transition-state theory on rev-vdW-DF2//r²SCAN+rVV10 predicts that the reaction [C9H21NO3Si]H* + Ru(EtCp)2 → [C9H21NO3Si]Ru(EtCp)* + EtCpH (Ru(EtCp)2 = bis(ethylcyclopentadienyl)ruthenium) at a full inhibitor layer of (3-aminopropyl)triethoxysilane (bound by APTES → SiC9H22NO3* + ½ H2; 1.3 per nm²) on bare (0001) face of ruthenium (1.57 nm² cell, gas at 10 Pa) (remark: not checked against measurements; from a constrained structure, not a true saddle; the final products' energy is unknown; with estimated vibrations) has a log10(r_net / s⁻¹) per site at 150 °C, competing reactions neglected of -21.5, a log10(r_net / s⁻¹) per site at 250 °C, competing reactions neglected of -17.7 and a log10(r_net / s⁻¹) per site at 350 °C, competing reactions neglected of -15.1.
transition-state theory on optB88-vdW//r²SCAN+rVV10 predicts that MoCl5 adsorbed on dimerized Si(100)-(2×1) surface saturated with one Cl atom per dimer atom (1.18 nm² cell) (remark: not checked against measurements) has a log10 k_des (k_des in s⁻¹) for desorption of the intact molecule at 150 °C of 11.7 and a log10 k_des (k_des in s⁻¹) for desorption of the intact molecule at 250 °C of 12.6.
transition-state theory on rev-vdW-DF2//r²SCAN+rVV10 predicts that the reaction Ru(acac)3 → Ru(acac)2* + acac* (Ru(acac)3 = tris(acetylacetonato)ruthenium) on bare cubic TaN(100), distorted (1.54 nm² cell, gas at 10 Pa) (remark: this method missed its lab check on sticking probabilities; a structure isn't fully relaxed; from a constrained structure, not a true saddle; its electronic state is in doubt; the ideal slab's distortion is peculiar to this cell; with estimated vibrations) has a log10 of the reactive sticking probability at 250 °C of 0.0.
transition-state theory on optB88-vdW//r²SCAN+rVV10 gives the reaction O-H* + Ru(tmm)(CO)3 → O-Ru(CO)3(tmm·H)* (Ru(tmm)(CO)3 = tricarbonyl(trimethylenemethane)ruthenium) at a full inhibitor layer of benzoic acid (bound by PhCOOH + OH* → C7H5O2* + H2O; 3.4 per nm²) on amorphous SiO2 surface with an OH density of 4.1 nm⁻² (1.45 nm² cell, gas at 10 Pa) (remark: not checked against measurements; from a constrained structure, not a true saddle; one patch of a glass that a learned potential made; other bonds change too; the slab has a lower form; with estimated vibrations) a common logarithm of the forward reaction rate coefficient (per second, from the adsorbed state) at 250 °C of -16.9.
transition-state theory on rev-vdW-DF2//r²SCAN+rVV10 gives the reaction O-H* + Hf(NO3)4 → O-Hf(NO3)3* + HNO3 at a full inhibitor layer of bis(dimethylamino)dimethylsilane (bound by SiMe2(NMe2)2 + H* → SiC4H12N* + C2H7N; 1.7 per nm²) on amorphous HfO2 surface with an OH density of 6.7 nm⁻² (1.19 nm² cell, gas at 10 Pa) (remark: not checked against measurements; an unconfirmed saddle; one patch of a glass that a learned potential made; with estimated vibrations) a common logarithm of the forward reaction rate coefficient (per second, from the adsorbed state) at 250 °C of 11.0, a lg(k_rev/s⁻¹), T = 250 °C of 10.2 and a log10 of the reactive sticking probability at 250 °C of -3.3.
transition-state theory on r²SCAN+rVV10 (no better than guessing on published processes) predicts that the initial uptake of (2,4-dimethylpentadienyl)(ethylcyclopentadienyl)ruthenium with no inhibitor on pair of bare Mo(110) and, as its reference, amorphous SiO2 with 4.1 OH/nm² (precursor at 10 Pa) (remark: this method missed its lab check on sticking probabilities; first steps on ideal surfaces, not a film's selectivity; one patch of a glass that a learned potential made; the slab has a lower form; this approach missed its lab check on selectivity; uptake on Mo(110) may be too high; uptake on SiO2 is rough) has a log10 of the uptake selectivity for Mo(110) over SiO2 (ratio of rates) at 250 °C of 7.1 and a log10 of the uptake selectivity for Mo(110) over SiO2 (ratio of rates) at 350 °C of 5.8.
r²SCAN+rVV10 gives the reaction Ru(tmm)(CO)3 → Ru(tmm)(CO)2* + CO* (with further changes of bonds; Ru(tmm)(CO)3 = tricarbonyl(trimethylenemethane)ruthenium) on clean (111) face of CoSi2 exposing a Si-Co-Si triple layer (1.10 nm² cell) (remark: this method missed its lab check on barriers; a higher saddle may lie on the way; a lower path may exist) a transition-state level, with the zero of energy at the separated reactants of -1.99 eV.
rev-vdW-DF2//r²SCAN+rVV10 predicts that the reaction MoF6 → MoF5* + F* at a full inhibitor layer of butylphosphonic acid (bound by BuPO3H2 → PC4H10O3* + ½ H2; 5.4 per nm²) on bare W(110) (1.48 nm² cell) (remark: not checked against measurements; the inhibitors move aside, over an unknown barrier) has a reaction energy from the separated reactants to the adsorbed products of 0.03 eV.
r²SCAN+rVV10 predicts that H2 adsorbed on Cu2O(100) (5.6 bridging OH/nm², a model of copper's native oxide) after O-H* + WCl5 → O-WCl4* + HCl, with its product in place (1.43 nm² cell) (remark: not checked against measurements) has a ΔE_ads for the molecularly adsorbed state (negative = stable) of -0.08 eV.
optB88-vdW//r²SCAN+rVV10 gives bis(acetylacetonato)dicarbonylruthenium adsorbed on bare (111) face of copper (1.48 nm² cell) (remark: not checked against measurements; the adsorbed molecule has a nearly broken bond) a ΔE_ads for the molecularly adsorbed state (negative = stable) of -1.38 eV.
rev-vdW-DF2//r²SCAN+rVV10 gives the reaction Ru(acac)2(CO)2 → Ru(acac)(CO)2* + acac* (Ru(acac)2(CO)2 = bis(acetylacetonato)dicarbonylruthenium) on bare (0001) face of cobalt (1.47 nm² cell) (remark: r2SCAN+rVV10 missed its lab check on barriers; a higher saddle may lie on the way) a transition-state level, with the zero of energy at the separated reactants of -0.95 eV.
transition-state theory on optB88-vdW//r²SCAN+rVV10 predicts that the reaction HfCl4 → HfCl3* + Cl* at a full inhibitor layer of butylphosphonic acid (bound by BuPO3H2 → PC4H10O3* + H*; 2.8 per nm²) on wurtzite CoO(0001) with 5.7 bridging OH per nm² (a model of cobalt's native oxide) (1.40 nm² cell, gas at 10 Pa) (remark: not checked against measurements; a higher saddle may lie on the way; from a constrained structure, not a true saddle; other bonds change too; the product can fall back, so it assumes a further step that takes 1 s; this method nearly closes the oxide's gap; with estimated vibrations) has a log10(r_net / s⁻¹) per site at 150 °C, competing reactions neglected of 4.1, a log10(r_net / s⁻¹) per site at 250 °C, competing reactions neglected of 4.0 and a log10(r_net / s⁻¹) per site at 350 °C, competing reactions neglected of 3.1.
rev-vdW-DF2//r²SCAN+rVV10 predicts that the reaction O-H* + HfCl4 → O-HfCl3* + HCl at a full inhibitor layer of butylphosphonic acid (bound by BuPO3H2 + OH* → PC4H10O3* + H2O; 1.4 per nm²), less one molecule per cell, on a-WO3 surface (4.1 OH nm⁻²) representing the native oxide of tungsten (1.46 nm² cell) (remark: not checked against measurements; one patch of a glass that a learned potential made) has a transition-state level, with the zero of energy at the separated reactants of -0.39 eV, an E_TS − E_IS, with the adsorbed state as initial state (IS) of 0.53 eV, a shift of the transition-state energy by the inhibitor, inhibited less uninhibited surface, each at its best site of 0.22 eV, a reaction energy from the separated reactants to the adsorbed products of -0.75 eV and a reaction energy including product desorption, relative to the separated reactants of -0.75 eV.
transition-state theory on optB88-vdW//r²SCAN+rVV10 predicts that the reaction F* + HfCl4 → Cl* + HfFCl3 at a full inhibitor layer of (dimethylamino)trimethylsilane (bound by SiMe3(NMe2) → SiMe3(NMe2)*; 0.9 per nm²) on a-Al2O3 with 7.2 F/nm² (1.11 nm² cell, gas at 10 Pa) (remark: not checked against measurements; from a constrained structure, not a true saddle; one patch of a glass that a learned potential made; the slab has a lower form; with estimated vibrations) has an Arrhenius activation energy at 250 °C, relative to the adsorbed state of 0.71 eV, a common logarithm of the forward reaction rate coefficient (per second, from the adsorbed state) at 250 °C of 6.3, a lg(k_rev/s⁻¹), T = 250 °C of 6.6 and a log10 of the reactive sticking probability at 250 °C of -0.1.
r²SCAN+rVV10 gives the reaction Ru(tmm)(CO)3 → Ru(tmm)(CO)2* + CO* (Ru(tmm)(CO)3 = tricarbonyl(trimethylenemethane)ruthenium) at a full inhibitor layer of 1,3-dimethylimidazol-2-ylidene (bound by IMe → C5H7N2* + ½ H2; 3.4 per nm²), less one molecule per cell, on TiN (100), bare (1.78 nm² cell) (remark: an unconfirmed saddle; its electronic state is in doubt) a length of the reacting Ru–C bond in the transition-state structure of 3.48 Å and a length of the reacting C–Ti bond in the transition-state structure of 2.84 Å.
optB88-vdW//r²SCAN+rVV10 gives the reaction RuCp2 → Ru(C5H5)* + C5H5* (RuCp2 = bis(cyclopentadienyl)ruthenium) on bare Pnma-NiSi(010) (b < a, c) (1.13 nm² cell) (remark: r2SCAN+rVV10 missed its lab check on barriers; a higher saddle may lie on the way; a structure isn't fully relaxed; crowded by its periodic images; the adsorbed molecule has a nearly broken bond; the path was followed in a higher electronic state; the slab has a lower form) an E_TS − E_IS, with the adsorbed state as initial state (IS) of 1.40 eV.